Computed values

CrCsSe2 (space group R-3m, #166) by WC → average volume per atom 25.3 Å^3/atom
Ca2MgAg4Ga3 (space group P-4m2) by PET-MAD-S 1.6 (machine-learned potential) → Voigt–Reuss–Hill shear modulus 13.41 GPa, VRH-averaged elastic modulus E 37.48 GPa, C11 62.15 GPa, C12 56.55 GPa, C13 58.79 GPa, C33 84.61 GPa